According to transition-state theory on optB88-vdW//r2SCAN+rVV10, the reaction [C4H9S]* + WOCl4 → Cl* + [C4H9S]WOCl3 at a full inhibitor layer of butanethiol (bound by BuSH → C4H9S* + ½ H2; 6.1 per nm²), less one molecule per cell, on pristine W(110) (1.48 nm² cell, gas at 10 Pa) (remark: not checked against measurements; from a constrained structure, not a true saddle; the adsorbed precursor is ionized, so this holds only at about one per cell; the reference layer relaxed to a lower form; the top may be a constrained point on the way into the layer; with estimated vibrations) has a log10 of the rate constant of the reaction from the adsorbed state in s⁻¹ (400 °C) of 5.9. According to transition-state theory on rev-vdW-DF2//r2SCAN+rVV10, tricarbonyl(trimethylenemethane)ruthenium adsorbed on a full inhibitor layer of (dimethylamino)trimethylsilane (bound by SiMe3(NMe2) → SiC3H9* + C2H6N*; 1.1 per nm²) on Ru(0001), with a quarter layer of O in hcp hollows (2×2) (1.76 nm² cell) (remark: not checked against measurements; the inhibitors move aside, over an unknown barrier; with estimated vibrations) has a Arrhenius activation energy of molecular desorption (250 °C) of 1.54 eV, a log10 of the rate constant of molecular desorption in s⁻¹ (150 °C) of 2.3, a log10 of the rate constant of molecular desorption in s⁻¹ (250 °C) of 5.9 and a log10 of the rate constant of molecular desorption in s⁻¹ (350 °C) of 8.2. According to transition-state theory on r2SCAN+rVV10, the reaction [C2H5O]* + Hf(MeCp)2Me(OMe) → Me* + [C2H5O]Hf(MeCp)2(OMe) (Hf(MeCp)2Me(OMe) = methoxo(methyl)bis(methylcyclopentadienyl)hafnium) at a full inhibitor layer of ethanol (bound by EtOH + OH* → C2H5O* + H2O; 5.9 per nm²), less one molecule per cell, on amorphous HfO2 with 6.7 OH/nm² (1.19 nm² cell, gas at 10 Pa) (remark: not checked against measurements; from a constrained structure, not a true saddle; one patch of a glass that a learned potential made; with estimated vibrations) has a log10 of the prefactor of the reaction from the adsorbed state in s⁻¹ (250 °C) of 10.8 and a log10 of the rate constant of the reaction from the adsorbed state in s⁻¹ (250 °C) of -16.0. According to transition-state theory on optB88-vdW//r2SCAN+rVV10, the reaction [C2H3O2]* + Ru(cymene)(chd) → [C2H3O2]Ru(cymene)* + chd (Ru(cymene)(chd) = (1,3-cyclohexadiene)(p-cymene)ruthenium) at a full inhibitor layer of acetic acid (bound by AcOH + OH* → C2H3O2* + H2O; 3.4 per nm²) on amorphous SiO2 with 4.1 OH/nm² (1.45 nm² cell, gas at 10 Pa) (remark: not checked against measurements; from a constrained structure, not a true saddle; one patch of a glass that a learned potential made; the products lie above the transition state; the slab has a lower form; with estimated vibrations) has a log10 of the reaction probability per collision (250 °C) of -24.3. According to transition-state theory on r2SCAN+rVV10, the reaction C8H17S* + H2 → OctSH + H* at a full inhibitor layer of 1-octanethiol (bound by OctSH → C8H17S* + ½ H2; 5.6 per nm²) on TiN(100) (clean surface) (1.78 nm² cell, gas at 10 Pa) (remark: this method missed its lab check on layers' densities and losses; a higher saddle may lie on the way) has a log10 of the net rate per site in s⁻¹, ignoring competing reactions (150 °C) of -18.9, a log10 of the net rate per site in s⁻¹, ignoring competing reactions (250 °C) of -13.2, a log10 of the net rate per site in s⁻¹, ignoring competing reactions (350 °C) of -9.4 and a log10 of the net rate per site in s⁻¹, ignoring competing reactions (450 °C) of -6.6. According to transition-state theory on ωB97M-V//r2SCAN+rVV10, the reaction N-[C6H12BO2]* + HfCl4 → N-HfCl3* + [C6H12BO2]Cl at a full inhibitor layer of pinacolborane (bound by HBpin + H* → BC6H12O2* + H2; 1.7 per nm²) on amorphous Si3N4 with 4.3 NH2 and 4.3 NH per nm² (1.16 nm² cell, gas at 10 Pa) (remark: not checked against measurements; an unconfirmed saddle; its edge-sharing tetrahedra may be unusually reactive; one patch of a glass that a learned potential made; the slab has a lower form; with estimated vibrations) has a log10 of the rate constant of the reaction from the adsorbed state in s⁻¹ (250 °C) of -4.2. According to r2SCAN+rVV10, H2 adsorbed on amorphous MoO3 with 4.1 OH per nm² (a model of molybdenum's native oxide), carrying the product of O-H* + Ru(EtCp)(dmpd) → O-Ru(EtCp)* + Hdmpd (1.46 nm² cell) (remark: one patch of a glass that a learned potential made; the precursor's own reaction is doubtful) has a change in the cell's dipole moment on adsorption (positive if its positive end points outward) of -0.01 e Å, a zero-point correction to the adsorption energy of 0.05 eV and a harmonic entropy of adsorption (250 °C, 1 bar) of -67 J/(mol K). At the transition-state theory on rev-vdW-DF2//r2SCAN+rVV10 level, the reaction Si(OH)(OtBu)3 → Si(OH)(OtBu)2* + OtBu* (Si(OH)(OtBu)3 = tris(tert-butoxy)(hydroxy)silane) at a full inhibitor layer of aniline (bound by aniline → C6H6N* + ½ H2; 2.6 per nm²) on bare Mo(110) (1.54 nm² cell, gas at 10 Pa) (remark: not checked against measurements; from a constrained structure, not a true saddle; with estimated vibrations) shows a log10 of the rate constant of the reaction from the adsorbed state in s⁻¹ (250 °C) of -35.2. At the r2SCAN+rVV10 level, the reaction MoO2Br2 → MoO2Br* + Br* (with one of the surface's O pulled off it and onto the Mo in the product's settled form) on wurtzite CoO(0001) with 5.7 bridging OH per nm² (a model of native cobalt oxide) (1.40 nm² cell) (remark: an unconfirmed saddle) shows a Mo-O distance at the transition state (a bond that the reaction forms) of 1.91 Å, a Br-Co distance at the transition state (a bond that the reaction forms) of 2.68 Å, a Mo-Br distance at the transition state (a bond that the reaction breaks) of 2.86 Å and a lower bound on the transition state's imaginary frequency of 16 cm-1. At the HSE06-D3(BJ)//r2SCAN+rVV10 level, the reaction Co(CO)2* + H2 → Co(CO)(H2)* + CO (with the co-reactant's H-H bond parted) on a-Al2O3 (7.2 OH/nm²) bearing O-Co(CO)2* formed by O-H* + CpCo(CO)2 → O-Co(CO)2* + CpH (1.11 nm² cell) (remark: not checked against measurements; one patch of a glass that a learned potential made; the slab has a lower form) shows a reaction energy (from the separated reactants to the separated products) of 1.36 eV. At the transition-state theory on rev-vdW-DF2//r2SCAN+rVV10 level, the reaction [C3H4F3S]* + HfCl4 → Cl* + [C3H4F3S]HfCl3 at a full inhibitor layer of CF3C2H4SH (bound by CF3C2H4SH → C3H4SF3* + ½ H2; 6.1 per nm²), less one molecule per cell, on pristine Cu(111) (1.48 nm² cell, gas at 10 Pa) (remark: not checked against measurements; from a constrained structure, not a true saddle; the reference layer relaxed to a lower form; the separated products may be too high; with estimated vibrations) shows a log10 of the net rate per site in s⁻¹, ignoring competing reactions (150 °C) of -24.3, a log10 of the net rate per site in s⁻¹, ignoring competing reactions (250 °C) of -19.6 and a log10 of the net rate per site in s⁻¹, ignoring competing reactions (350 °C) of -16.4. According to transition-state theory on optB88-vdW//r2SCAN+rVV10, the reaction Ru(EtCp)* + H2 → RuH(EtCp)* + H* (with that H on an atom that held the fragment) on hydroxylated monoclinic ZrO2(-111), with 4.5 bridging OH per nm², carrying the product of O-H* + Ru(EtCp)(dmpd) → O-Ru(EtCp)* + Hdmpd (1.33 nm² cell, gas at 10 Pa) (remark: not checked against measurements; a barrierless path may exist; includes a rearrangement of the surface; the adsorbed and transition states count from slightly different forms of the surface; the product can fall back, so it assumes a further step that takes 1 s; the reference surface relaxed to a lower form; the surface rearranged as it relaxed; with estimated vibrations) has a log10 of the net rate per site in s⁻¹, ignoring competing reactions (150 °C) of -5.1, a log10 of the net rate per site in s⁻¹, ignoring competing reactions (250 °C) of -6.1, a log10 of the net rate per site in s⁻¹, ignoring competing reactions (350 °C) of -6.8 and a log10 of the net rate per site in s⁻¹, ignoring competing reactions (450 °C) of -7.3. According to r2SCAN+rVV10, the reaction Hf(NMe2)4 → Hf(NMe2)3* + NMe2* (Hf(NMe2)4 = tetrakis(dimethylamido)hafnium) at a full inhibitor layer of pyridine (bound by pyridine → C5H4N* + ½ H2; 4.2 per nm²), less one molecule per cell, on pristine Pt(111) (1.67 nm² cell) (remark: not checked against measurements; from a constrained structure, not a true saddle) has a transition-state energy (relative to the separated reactants) of 1.46 eV, an activation barrier (from the adsorbed state) of 2.44 eV and a shift of the transition-state energy by the inhibitor (inhibited less uninhibited surface, each at its best site) of 4.84 eV. At the transition-state theory on optB88-vdW//r2SCAN+rVV10 level, the reaction Ru(C5H5)* + H2 → RuH* + CpH on AlN(0001), with NH2 on three in four of the top Al atoms and NH3 on the rest, carrying the product of N-H* + RuCp2 → N-Ru(C5H5)* + CpH (1.00 nm² cell, gas at 10 Pa) (remark: not checked against measurements; a structure isn't fully relaxed; the polar slab has an unscreened field; the reference surface relaxed to a lower form) shows a Arrhenius activation energy of desorption of the gaseous product (250 °C) of 2.19 eV and a log10 of the rate constant of desorption of the gaseous product in s⁻¹ (250 °C) of -3.1.